First-principles data

According to GGA-PBE, a 2D sheet of ReSnS₄ has an average nearest-neighbor distance of 2.433 angstrom, an out-of-plane distance between the outermost atoms of 3.145 angstrom, a cell parameter a of 3.326 angstrom, a lattice parameter b of 6.297 angstrom and an average distance from the Sn site to its 6 nearest neighbors of 2.662 angstrom. According to GGA-PBEsol, RePdAgIn (F-43m) (at 4 GPa) has a mean atomic volume of 16 Å^3/atom.